Computed values

Formula; Space group; Theory; Optical dielectric constant (real part, 633 nm); Imaginary part of the dielectric constant at a wavelength of 633 nm
SrAuGa2Ge; Imm2; r2SCAN; -6.9; 13
Pd6Au2Ga; P42/mnm; r2SCAN; -7.8; 18
intermetallic Mg₈Rh₂Ag; C2/m, monoclinic; r2SCAN; -6.0; 17
intermetallic Ti₄AgGa₅; P4/mmm, tetragonal; r2SCAN; 2.3; 19
GeNb3O6; P63/mcm; r2SCAN; 9.6; 0.58
intermetallic LaY₄Al₂; R3̄m, rhombohedral; r2SCAN; 0.76; 26
Ag2RhGa; P4/mmm; r2SCAN; -3.3; 16
VMoNi2; P4/mmm; r2SCAN; -3.7; 29
intermetallic MnFeIr₄Ga₂; P4/mmm, tetragonal; r2SCAN; 11; 22
Sr3Ni4Sb4; I-43m; r2SCAN; 1.6; 11
intermetallic NbMn₄Ru; F4̄3m, cubic; r2SCAN; 4.0; 38
PdSiSb; P2₁/c, monoclinic; r2SCAN; 17; 35
intermetallic Ca₂RuAl₃; P6₃/mmc, hexagonal; r2SCAN; 1.4; 20
intermetallic La₂Zn₅In; Cmcm, orthorhombic; r2SCAN; -2.1; 20
gold tantalum sulfide AuTa₂S₆; C2/m, monoclinic; r2SCAN+rVV10; 9.2; 3.9
EuRuOsP2; I-4m2; r2SCAN; 5.0; 13